## Al7Ni (space group C2/m)
DFT-PBE results
remark: doubtful: the k-mesh, or the interpolation on it, may be too coarse
DOS within ~0.2 eV of E_F: 0.405 states/eV per atom

## L12 Pt3Sn (space group Pm-3m), under an applied pressure of 7.5 GPa
MS2 results
DOS within ~0.2 eV of E_F: 0.299 states/eV per atom
Fermi velocity averaged over the Fermi surface: 3.292 10⁵ m/s

## NiAs-type CuSn
DFT-PBE results
DOS within ~0.2 eV of E_F: 0.342 states/eV per atom
Fermi velocity averaged over the Fermi surface: 11.42 10⁵ m/s

## NbSnTe4 (space group P3m1)
vdW-DF-cx results
DOS within ~0.2 eV of E_F: 0.855 states/eV per atom

## SrZn2Sb2 (space group P-3m1), at 4 GPa
DFT-PBEsol results
DOS within ~0.2 eV of E_F: 0.042 states/eV per atom

## Pt2TaTe6 (space group C2/m), under an applied pressure of 3 GPa
r²SCAN+D3(BJ) results
DOS within ~0.2 eV of E_F: 0.442 states/eV per atom

## CN3Ti4 (space group C2/m), -1.2% isotropic strain within the (001) plane
DFT (LDA) results
DOS within ~0.2 eV of E_F: 0.357 states/eV per atom

## rhombohedral Sb, (0001)-plane biaxial strain: +2%, cell clamped out of plane
DFT-PBE results
remark: doubtful
DOS within ~0.2 eV of E_F: 0.058 states/eV per atom

## Ti (space group Fm-3m), +3% biaxial strain in the (110) plane, other dimensions held
LAK results
DOS within ~0.2 eV of E_F: 1.481 states/eV per atom
Fermi velocity averaged over the Fermi surface: 3.336 10⁵ m/s

## MoReS4, two-dimensional structure, in-plane strain: -0.8%, biaxial
DFT-PBE results
DOS within ~0.2 eV of E_F: 0.527 states/eV per atom
strain energy: 1.242 meV/atom
avg. in-plane σ_2D (tension > 0): -0.842 N/m

## orthorhombic B2Os (space group Pmmn)
DFT-PBE results
DOS within ~0.2 eV of E_F: 0.203 states/eV per atom

## CdSb (space group Fm-3m)
DFT-PBE results
DOS within ~0.2 eV of E_F: 0.567 states/eV per atom
Fermi velocity averaged over the Fermi surface: 10.24 10⁵ m/s

## CGe (space group P-6m2)
r²SCAN+D3(BJ) results
DOS within ~0.2 eV of E_F: 0.346 states/eV per atom
Fermi velocity averaged over the Fermi surface: 10.45 10⁵ m/s
E − E(P63/mmc): 804.6 meV/atom

## Ta3Mo2C5 (space group Immm), +1% biaxial strain in the (100) plane
DFT-PBE results
DOS within ~0.2 eV of E_F: 0.455 states/eV per atom
strain energy: 4.453 meV/atom
mean in-plane stress σ_∥ (positive = tensile): 6.432 GPa

## NbW3 (space group P4/mmm)
DFT (LDA) results
DOS within ~0.2 eV of E_F: 0.376 states/eV per atom
Fermi velocity averaged over the Fermi surface: 8.288 10⁵ m/s

## HgHfNSb (space group P3m1)
DFT-PBEsol results
remark: doubtful
DOS within ~0.2 eV of E_F: 0.185 states/eV per atom